First-principles data

compound; case; theory; remark; nearest surface Mo distance from adsorbate Cl [Å]; longest intra-adsorbate Mo-C bond length [Å]; longest intra-adsorbate C-C bond length [Å]; longest intra-adsorbate Mo-Cl bond length [Å]
MoCp2Cl2 adsorbed on Mo(110) precovered with 6.8 Cl per nm²; lateral cell area: 1.75 nm²; rev-vdW-DF2; an adsorbed state may be short-lived; 2.53; 2.39; 1.44; 2.64